Computed values

Crystal & Space group & Theory & Result \\
\hline
BaZrWO6 & P-31c & r2SCAN shifted to the HSE06 gap & static index of refraction (electronic only) 1.97; optical dielectric constant 3.89; index of refraction n for 589 nm light 2.02; birefringence in the long-wavelength limit 0.071; birefringence (λ = 589 nm) 0.078; Abbe number 30 \\
SnRh₂La & R-3m & r²SCAN & spectral position of the reflectivity minimum 740 nm; reflectivity at the bottom of the spectral dip 49 % \\
AgBa₂Te₄ & P-4m2 & r2SCAN+rVV10 & bulk modulus K 40 GPa \\
ReKCs₂O₄ & I-4 & r²SCAN & hole effective mass m_h* in the (001) plane 14 m_e; effective mass of holes in the c direction 2.1 m_e \\
Sn₄AlLa₂Li₃ & P-4m2 & r²SCAN & volume-normalized absorption cross section of a small nanosphere in water (400–700 nm) 11 μm²/μm³; volume-normalized absorption cross section of a small nanosphere in water (700–1350 nm) 5.7 μm²/μm³ \\
GaLa₂Sb & Cmcm & r2SCAN+rVV10 & Im ε_inter at ħω = 0.5 eV 14; Im ε_inter at ħω = 0.75 eV 12; Im ε_inter at ħω = 1 eV 14; Im ε_inter at ħω = 1.25 eV 14; Im ε_inter at ħω = 1.5 eV 12; Im ε_inter at ħω = 2 eV 15 \\
ZrCrLiS₄ & Imma & r²SCAN & Li–S nearest-neighbor distance 2.39 angstrom; Cr–S nearest-neighbor distance 2.44 angstrom; Zr–S nearest-neighbor distance 2.56 angstrom \\
CsNa4Au3F12 & Im-3 & r²SCAN & J_s 0.078 T; degree of spin polarisation at the Fermi energy 100 % \\